| compound | case | functional | rise of the SiHF (at 10.3 fs) [Å] | rise of the SiHF (at 22.3 fs) [Å] | rise of the SiHF (at 35.8 fs) [Å] | rise of the SiHF (at 55.3 fs) [Å] | rise of the SiHF (at 86.8 fs) [Å] |
|---|---|---|---|---|---|---|---|
| H-terminated Si(110) (one H per surface Si) after addition of 0.8 HF per nm² | recoil ejection of SiHF from the surface, 6.557 eV center-of-mass recoil of SiHF along the outward normal, with its Si atom 1.45 Å below the highest atom and 2 Si-Si bonds to the substrate, cell area 1.25 nm², T = 0 K, one trajectory | r2SCAN molecular dynamics | 0.520 | 1.05 | 1.53 | 2.01 | 2.51 |